Compound, Space group, Method, Remark, Result
CdHg2In3Sb3Se3, Cm, HSE06 hybrid DFT, doubtful: the gap is so narrow that the bands may be inverted, orientationally averaged effective hole mass (harmonic average) 0.077 mₑ
MnMo₂V, "F-43m, #216", HSE06 hybrid DFT, -, bulk modulus 265 GPa